HSE06 on r2SCAN+rVV10 geometries predicts that 6-layer WS2 in AbA BcB CaC BcB CaC AbA stacking (site letters run upward through the stack, cations lowercase and anions uppercase) (remark: not checked against measurements) has a layer-projected weight of the valence band maximum (VBM) on layer 6 from the bottom of 6 %, a CBM at K vs. vacuum (top surface) of -3.945 eV, a contribution of layer 1 from the bottom to the conduction band minimum of 100 %, a contribution of layer 2 from the bottom to the conduction band minimum of 0.00 %, a contribution of layer 3 from the bottom to the conduction band minimum of 0.00 % and a contribution of layer 4 from the bottom to the conduction band minimum of 0.00 %.